DFT results

compound, case, theory, remark, result
gas-phase reaction AuMe(SMe2) → AuMe + Me2S, -, ωB97M-V//PBE0-D3(BJ), this method missed its lab check, "BDE at 298 K 132.0 kJ mol⁻¹; free energy change ΔG for the reaction at 298 K, 1 bar 90 kJ mol⁻¹; free energy change ΔG for the reaction at 500 K, 1 bar 61 kJ mol⁻¹; free energy change ΔG for the reaction at 700 K, 1 bar 32 kJ mol⁻¹"
gas-phase reaction TiCl4(SMe2) → TiCl4 + Me2S, -, r2SCAN-D4//PBE0-D3(BJ), not checked against measurements, BDE at 298 K 50.1 kJ mol⁻¹
gas-phase reaction WCl(NMe2)5 → WCl(NMe2)4 + NMe2, -, ωB97M-V//PBE0-D3(BJ), not checked against measurements, "BDE at 298 K 168.6 kJ mol⁻¹; free energy change ΔG for the reaction at 298 K, 1 bar 102 kJ mol⁻¹; free energy change ΔG for the reaction at 500 K, 1 bar 58 kJ mol⁻¹; free energy change ΔG for the reaction at 700 K, 1 bar 15 kJ mol⁻¹"
gas-phase reaction GeCl3(OEt) → GeCl2(OEt) + Cl, -, CCSD(T)//PBE0-D3(BJ), -, BDE at 298 K 382.4 kJ mol⁻¹
gas-phase reaction InH2(tBu) → InH2 + tBu, -, PBE0-D3(BJ), not checked against measurements, BDE at 298 K 200.2 kJ mol⁻¹; ΔS of reaction at T = 298 K and p = 1 bar 164 J/(mol K)
gas-phase reaction InCl(NH2)2 → In(NH2)2 + Cl, -, ωB97M(2)//PBE0-D3(BJ), not checked against measurements, BDE at 298 K 396.3 kJ mol⁻¹
gas-phase reaction Zr(vinyl)(NMe2)3 → Zr(NMe2)3 + vinyl, -, r2SCAN-D4//PBE0-D3(BJ), not checked against measurements, BDE at 298 K 321.3 kJ mol⁻¹
the gas-phase reaction SeMeEt → SeMe + Et, -, ωB97M(2)//PBE0-D3(BJ), -, BDE at 298 K 262.3 kJ mol⁻¹
gas-phase reaction ZrCl3(OEt) → ZrCl2(OEt) + Cl, -, ωB97M(2)//PBE0-D3(BJ), not checked against measurements, BDE at 298 K 484.1 kJ mol⁻¹
gas-phase reaction GaEt3(py) → GaEt3 + pyridine, py: pyridine, CCSD(T)//PBE0-D3(BJ), -, BDE at 298 K 85.1 kJ mol⁻¹
gas-phase reaction AlMe2Cl(PH3) → AlMe2Cl + PH3, -, ωB97M-V//PBE0-D3(BJ), this method missed its lab check, "BDE at 298 K 45.2 kJ mol⁻¹; free energy change ΔG for the reaction at 298 K, 1 bar 3 kJ mol⁻¹; free energy change ΔG for the reaction at 500 K, 1 bar -25 kJ mol⁻¹; free energy change ΔG for the reaction at 700 K, 1 bar -53 kJ mol⁻¹"
gas-phase reaction GeMe3(OH) → GeMe3 + OH, -, r2SCAN-D4//PBE0-D3(BJ), not checked against measurements, BDE at 298 K 429.7 kJ mol⁻¹